Calculated properties

Crystal & Symmetry & Theory & Result \\
\hline
RbCuI2Br6 & P-1 & r²SCAN+rVV10 shifted to the HSE06 gap & n(589 nm) at 31° from the a axis 0.78; principal refractive index at 589 nm (axis inclined 60° to c) 1.75; refractive index n at 38° from [010] (λ = 589 nm) 2.77 \\
V$_3$O$_5$F & Pm, No. 6 & r²SCAN+U shifted to the HSE06 gap & refractive index n for 589 nm light polarised normal to (001) 1.66; refractive index along the b axis at 589 nm 2.60; n (E ∥ a, λ = 589 nm) 3.21 \\
Cs$_2$Ag$_2$PdBr$_6$ & C2/m, No. 12 & r²SCAN+rVV10 shifted to the HSE06 gap & n(589 nm) at 37° from the a axis 1.90; principal refractive index at 589 nm (axis inclined 45° to c) 2.24; refractive index along the b axis at 589 nm 2.24 \\
Bi$_2$FeF$_8$ & C2/m, No. 12 & r²SCAN+U+rVV10 shifted to the HSE06 gap & principal refractive index at 589 nm (axis inclined 55° to c) 1.89; n(589 nm) at 36° from the a axis 1.90; refractive index n at 15° from [010] (λ = 589 nm) 1.90 \\